Simulation summary

| Crystal | System | Theory | Remark | ²⁹Si isotropic hf coupling (A$_{xx}$ + A$_{yy}$ + A$_{zz}$)/3 [MHz] | A$_{dip}$(²⁹Si) (A∥ = A$_{iso}$ + 2A_dip) [MHz] |
|---|---|---|---|---|---|
| Si (silicon) | manganese interstitial, charge 0, spin 3/2, about C3v symmetry, nucleus: Si with 4 Si at 2.35 to 2.36 Å, 5.94 Å from the atom with the most spin, mean of 3 alike | hybrid DFT (HSE06) | the isotropic part lacks core polarization | 4.97 | -0.13 |
| 4H-silicon carbide | pair made of oxygen substituting for carbon and boron substituting for silicon, 4H polytype, charge 0, spin 1/2, on the hexagonal site of C and the quasi-cubic site of Si, about Cs symmetry, nucleus: Si with 4 C at 1.88 to 1.90 Å, 3.06 Å from the atom with the most spin, mean of 2 alike | PBEsol on HSE06 geometries | the isotropic part lacks core polarization | -40.1 | -1.99 |